Calculated properties

compound	symmetry	method	remark	result
tetragonal CdZnTe2(100) [zincblende (110)] deposited on cubic FeSi(100), fit 4	-	r2SCAN+rVV10 with HSE06 band edges	-	VBO (film relative to the substrate) 0.0884 eV; CBO (film relative to the substrate) 0.162 eV
tetragonal HfO2(001) covered by orthorhombic Si2N2O(110)	-	r2SCAN+rVV10	-	ideal work of separation 2.77 J/m^2; shortest interatomic distance across the interface 1.66 Å; interface dipole 0.429 eV
single-layer ZrS2 in contact with Cu(111)	-	r2SCAN+rVV10 with HSE06 band edges	this method failed a lab check: a barrier's change between two contacts, against spectra	electron Schottky barrier 0.320 eV; hole Schottky barrier 1.67 eV
Zn2SiO4-IV	-	HSE06 with spin-orbit coupling where it matters, at 300 K	-	n-type DOS effective mass md* at the HSE06 level 0.38 m_0
cubic FeCo(110)/hexagonal WSe2(0001) stack	-	r2SCAN+rVV10 with HSE06 band edges	this method failed a lab check: a barrier's change between two metals on one substrate	electron Schottky barrier 0.612 eV; hole Schottky barrier 0.804 eV
P4/mmm NbIr(101) on Pm-3m BaZrO3(100), fit 3	-	r2SCAN+rVV10 with HSE06 band edges	this method failed a lab check: a barrier's change between two metals on one substrate	electron Schottky barrier 1.03 eV; hole Schottky barrier 3.65 eV
triclinic Nb2Se9(001) covered by cubic NaCl(100)	-	r2SCAN+rVV10	-	ideal work of separation 0.191 J/m^2; shortest interatomic distance across the interface 3.44 Å; interface dipole 0.168 eV
Pnma LaYO3(100) on Pa-3 PtP2(110)	-	r2SCAN+rVV10 with HSE06 band edges	-	VBO (film relative to the substrate) -2.11 eV; CBO (film relative to the substrate) 2.48 eV
rock-salt MgO(100) deposited on tetragonal AgLaOS(102)	-	r2SCAN+rVV10 with HSE06 band edges	-	VBO (film relative to the substrate) -1.52 eV; CBO (film relative to the substrate) 2.77 eV
WSeS on MoSeTe	-	r2SCAN+rVV10	-	interlayer binding energy 17.7 meV/Å^2; interlayer separation 3.66 Å; interface dipole 0.106 eV
amorphous ZrO2 with a Co3Al overlayer	-	r2SCAN meta-GGA	a learned potential made the glass	work function Φ of the detached electrode 4.23 eV; work per unit area to separate the interface without relaxation 2.08 J/m^2
trigonal SiO2(10-10) covered by SnSe(100) (Pnma)	-	r2SCAN+rVV10	-	ideal work of separation 0.774 J/m^2; shortest interatomic distance across the interface 2.05 Å; interface dipole -0.956 eV
P-3m1 CaMg2As2(0001) on P63/mmc MoSe2(0001)	-	r2SCAN+rVV10 with HSE06 band edges	-	VBO (film relative to the substrate) 0.994 eV; CBO (film relative to the substrate) 1.43 eV
In0.875Al0.125P/InAs heterojunction on InP(001)	-	HSE06 + spin-orbit coupling	-	CBO (second layer relative to the first layer) -0.641 eV; VBO (first layer relative to the second layer) -0.613 eV; calculated bandgap of the first layer 1.57 eV; calculated bandgap of the second layer 0.319 eV
hexagonal Sc2O2S(0001) deposited on rhombohedral Al2O3(0001)	-	r2SCAN+rVV10 with HSE06 band edges	-	VBO (film relative to the substrate) 0.875 eV; CBO (film relative to the substrate) -4.08 eV
tetragonal Fe4Co5	I4/mmm, no. 139	r2SCAN meta-GGA	-	maximum on-site magnetic moment 3.08 Bohr magnetons; magnetic polarization J 2.38 T; unsigned degree of spin polarisation at EF 19 %; energy of the lowest non-ferromagnetic order relative to the ferromagnetic state 71 meV per magnetic atom
YFe4Si2	Pnnm	r2SCAN meta-GGA	-	enthalpy of formation -0.4 eV atom⁻¹
Im-3m Mo(110) on I4122 CdAs2(110)	-	r2SCAN+rVV10	-	shortest interatomic distance across the interface 2.48 Å; interface dipole 0.830 eV
fcc Pt(110)/monoclinic BiVO4(11-1) stack	-	r2SCAN+rVV10 with HSE06 band edges	this method failed a lab check: a barrier's change between two metals on one substrate	electron Schottky barrier 1.17 eV; hole Schottky barrier 1.97 eV
cubic RbCaF3(110) covered by tetragonal AlGaAs2(112) [zincblende (110)]	-	r2SCAN+rVV10	-	ideal work of separation 1.08 J/m^2; shortest interatomic distance across the interface 1.77 Å; interface dipole 1.49 eV
MoSSe/WSe2 van der Waals heterostructure	-	HSE06 with r2SCAN's spin-orbit shift	-	calculated bandgap of the bottom layer 1.72 eV; calculated bandgap of the top layer 1.94 eV
orthorhombic VB(010)/tetragonal GeO2(110) stack	-	r2SCAN+rVV10 with HSE06 band edges	this method failed a lab check: a barrier's change between two metals on one substrate	electron Schottky barrier 0.230 eV; hole Schottky barrier 3.52 eV
In0.875Al0.125As/Al0.0625Ga0.9375Sb on In0.875Al0.125As(110)	-	HSE06 + spin-orbit coupling	-	CBO (second layer relative to the first layer) 0.868 eV; VBO (first layer relative to the second layer) -0.738 eV; calculated bandgap of the first layer 0.566 eV; calculated bandgap of the second layer 0.696 eV
cubic LiBr(100) deposited on cubic SrZrO3(100)	-	r2SCAN+rVV10 with HSE06 band edges	-	VBO (film relative to the substrate) 0.0610 eV; CBO (film relative to the substrate) 1.35 eV